{"formula": "rutile niobium dioxide", "sg": "P4_2/mnm, tetragonal", "case": "on the lattice of MoO2", "xc": "LDA", "electronic density of states near the Fermi level (within about 0.2 eV) [states/eV per atom]": 0.791}
{"formula": "CuAuCaGe2", "sg": "I-4m2, tetragonal", "xc": "HSE06", "remark": "doubtful: it includes the strain energy of another functional's geometry", "E_f [eV/atom]": -0.41}
{"formula": "Al2Ga3N5", "sg": "Imm2", "xc": "HSE06+BSE", "589 nm refractive index with excitonic contributions included": 2.346}
{"formula": "TaSr2RbO5", "sg": "Immm, orthorhombic", "xc": "HSE06", "B0 [GPa]": 104}